First-principles data

crystal  space group  system  method  result
Cd3 S1 Sn1 Te3  P3m1  -1.6% biaxial strain in the (11-20) plane  MS0  total energy per atom referenced to zero strain 2.905 meV per atom; mean in-plane stress σ_∥ (positive = tensile) -0.831 GPa
strontium orthogermanate  P21/c  -  rigid-ion Morse (force field)  atomic volume 15.5 Å3/atom